Calculated properties

## octafluorocyclobutane adsorbed on bare hexagonal La2O3(0001), coverage 0.83 per nm², intact
ωB97M-V//r2SCAN+rVV10 results
remark: not checked against measurements
ΔE_ads (negative means binding): -0.59 eV

## SiMe2(NMe2)2 adsorbed on hydroxylated β-Ga2O3(010), with 5.8 terminal OH and 5.8 bridging OH per nm², coverage 0.73 per nm², intact
ωB97M-V//r2SCAN+rVV10 results
remark: not checked against measurements
ΔE_ads (negative means binding): -0.99 eV

## NiCp(NO) adsorbed on Ni/Si-terminated NiSi(111) precovered with 1.9 (Cp) per nm², 1.54 nm² cell
r2SCAN+rVV10//rev-vdW-DF2 results
remark: the same calculation in rev-vdW-DF2 missed its lab check on clean surfaces
binding energy to the surface (negative if bound): -3.00 eV

## SiMe2(NMe2)2 adsorbed on amorphous Al2O3 with 7.2 F per nm², coverage 0.90 per nm², intact
HSE06-D3//r2SCAN+rVV10 results
remark: not checked against measurements; one small patch, and a learned potential made the glass; the surface is metastable, as it has a lower form
ΔE_ads (negative means binding): -1.97 eV

## InMe3 adsorbed on fluorinated MgO(111), with 13.1 bridging F per nm², coverage 1.09 per nm², intact
ωB97M-V//r2SCAN+rVV10 results
remark: not checked against measurements
ΔE_ads (negative means binding): -0.47 eV

## TaBr₅(ads) on Al₃Ta(110) (Al-term., 5.0 C₂H₅/nm² preadsorbed), 1.4 nm² cell
RPBE//rev-vdW-DF2 results
remark: the same calculation in rev-vdW-DF2 missed its lab check on clean surfaces
binding energy to the surface (negative if bound): 0.37 eV

## SiH₂Cl₂ on AlN(0001) with 75% of top Al sites capped by OH and 25% by H₂O, coverage 1.00 per nm², intact
r2SCAN+rVV10 in VASP results
remark: not checked against measurements; the slab has an unscreened polarization field; the surface is metastable, as it has a lower form; at best metastable, as a reacted form is lower in r2SCAN+rVV10; a bond of the surface opens
ΔE_ads (negative means binding): -0.66 eV

## Ru(acac)3 adsorbed on Ru(10-15) precovered with 5.9 CO per nm², 1.69 nm² cell, acac: acetylacetonate
optB88-vdW//rev-vdW-DF2 results
remark: the same calculation in rev-vdW-DF2 missed its lab check on clean surfaces
binding energy to the surface (negative if bound): -4.06 eV
change in adsorption energy relative to the clean surface (positive = weaker binding): 1.56 eV

## BH2OC(CF3)(CHC(CF3)(O)) adsorbed on Rh(100)
optB88-vdW//rev-vdW-DF2 results
remark: the same calculation in rev-vdW-DF2 missed its lab check; a lower, chelated state may have been missed; some starts fell apart, so it may be short-lived
binding energy to the surface (negative if bound): -2.53 eV
formation energy with gas-phase BH₃, H₂O, CH₄, HF and H₂ molecules as reference: 5.44 eV

## SiH₄ adsorbed on Si-terminated MnP-structured RhSi(011) (b < a < c) precovered with 8.8 Cl nm⁻², 1.58 nm² cell
rev-vdW-DF2 results
remark: this method missed its lab check on clean surfaces
binding energy to the surface (negative if bound): -0.19 eV

## dicobalt hexacarbonyl tert-butylacetylene adsorbed on Si0.5Ge0.5(100), with OH on each dimer's Si and H on its Ge, on alternate sides of the row, coverage 0.41 per nm², intact
HSE06-D3//r2SCAN+rVV10 results
remark: not checked against measurements; one random arrangement of the alloy
ΔE_ads (negative means binding): -0.87 eV

## CO on Si-terminated NbSi₂(101̄2) with 11.7 O atoms per nm² preadsorbed, 1.53 nm² cell
r2SCAN+rVV10//rev-vdW-DF2 results
remark: the same calculation in rev-vdW-DF2 missed its lab check on clean surfaces; the surface itself rearranges; the layer rearranges into a higher form than its reference, and a lower one may exist; the layer has a lower arrangement that the search missed; may include a further rebuilding of the surface
binding energy to the surface (negative if bound): -1.48 eV
change in adsorption energy relative to the clean surface (positive = weaker binding): -0.02 eV

## SiHMe3 adsorbed on fluorinated rutile SnO2(110), with 4.7 terminal F and 4.7 bridging F per nm², coverage 0.78 per nm², intact
RPBE-D3//r2SCAN+rVV10 results
remark: not checked against measurements; depends on the slab's thickness; at best metastable, as a reacted form is lower in r2SCAN+rVV10
ΔE_ads (negative means binding): -0.34 eV

## SiMe3Cl adsorbed on graphite(0001), coverage 0.77 per nm², intact
r2SCAN+rVV10 results
remark: not checked against measurements
ΔE_ads (negative means binding): -0.40 eV

## HI adsorbed on PF₃-precovered Ir(111) with 2.9 PF₃ per nm², 1.03 nm² cell
rev-vdW-DF2 results
remark: this method missed its lab check on clean surfaces
binding energy to the surface (negative if bound): -0.78 eV

## RuCp2 adsorbed on Si(111), with one OH on each top Si atom, coverage 0.87 per nm², intact
r2SCAN+rVV10 results
remark: not checked against measurements; an idealized termination
ΔE_ads (negative means binding): -0.62 eV

## SiH₃N(CH₃)₂/CoSi₂(110) with mixed Co/Si termination
optB88-vdW//rev-vdW-DF2 results
remark: the same calculation in rev-vdW-DF2 missed its lab check; an adsorbed state has a lower form, perhaps behind a barrier
binding energy to the surface (negative if bound): -0.97 eV
reaction energy of formation from gaseous CH₄, NH₃, SiH₄ and H₂: 0.60 eV

## atomic N adsorbed on bare tetragonal SrTiO3(001), TiO2-ended, coverage 0.83 per nm²
r2SCAN+rVV10 results
remark: not checked against measurements; the real surface's reconstruction is left out; a bond of the surface opens
ΔE_ads (negative means binding): -2.46 eV
adsorption energy referenced to half a gas-phase N₂ molecule: 2.33 eV

## AlH(CH3)2 adsorbed on Al-terminated γ-TiAl(110) precovered with 10.2 CH3 per nm², 1.37 nm² cell
r2SCAN+rVV10//rev-vdW-DF2 results
remark: the same calculation in rev-vdW-DF2 missed its lab check on clean surfaces; the surface itself rearranges; an adsorbed state may be short-lived; it may split as it lands; the layer has a lower arrangement that the search missed; may include a further rebuilding of the surface; the slab's lower magnetic state isn't used
binding energy to the surface (negative if bound): -0.58 eV

## SiHCl₃ on fluorinated cubic bixbyite In₂O₃(111) with F_br at 3.4 nm⁻², coverage 0.56 per nm², intact
rev-vdW-DF2//r2SCAN+rVV10 results
remark: not checked against measurements; at best metastable, as a reacted form is lower in r2SCAN+rVV10
ΔE_ads (negative means binding): -0.63 eV

## SiHCl₃ on 4H-polytype SiC(0001) whose top Si atoms each carry one H, coverage 1.02 per nm², intact
RPBE-D3//r2SCAN+rVV10 results
remark: not checked against measurements
ΔE_ads (negative means binding): -0.30 eV

## Mo((CH3)3CN)2(N(CH3)2)2 adsorbed on Mo(321) precovered with 5.4 CO per nm², 1.67 nm² cell
rev-vdW-DF2 results
remark: this method missed its lab check on clean surfaces
binding energy to the surface (negative if bound): -3.29 eV

## AlBr adsorbed on Al-terminated D023-ZrAl3(110)
rev-vdW-DF2 results
remark: this method missed its lab check; some starts fell apart, so it may be short-lived
binding energy to the surface (negative if bound): -1.92 eV
E_f [reference phases: Al(s), HBr(g), H₂(g)]: -1.54 eV

## cyclo[CH(SiI3)CHCHCHCH] adsorbed on Si/Ti-terminated C54-TiSi2(131) (axes a < b < c)
rev-vdW-DF2 results
remark: this method missed its lab check; some starts fell apart, so it may be short-lived
binding energy to the surface (negative if bound): -2.39 eV
reaction energy of formation from gaseous HI, SiH₄, CH₄ and H₂: 1.42 eV